Calculated properties

At the RPBE on r2SCAN geometries level, Pd migration by the vacancy mechanism in Nb2N (space group P-31m) (on Nb's site, paired with a vacancy of Nb) (remark: not checked against measurements; activation energies built on it missed their lab check) shows an activation energy for migration within the (001) plane of 2.98 eV, an upper bound on the migration barrier for three-dimensional diffusion of 3.08 eV and an E_saddle,max (solute hops) − E_min (solute–vacancy pair) of 0.87 eV.

At the PBEsol on r2SCAN geometries level, interstitial beryllium diffusion in Mo1 N1 (space group Pnma) (axes b < c < a) (remark: not checked against measurements; the perfect host can distort, which makes this less sure) shows an activation energy for migration within the (100) plane of 3.12 eV, an upper bound on the migration barrier for three-dimensional diffusion of 3.83 eV and a solution energy at the highest saddle point, relative to bulk Be of 5.12 eV.